Calculated properties

bare TiN(100) slab, reaction MeSH → SMe* + H* (by S-H scission, with the H going to the surface's N; MeSH = methanethiol), 1.16 nm² supercell; r²SCAN+rVV10; length of the new H-N bond in the product 1.05 Å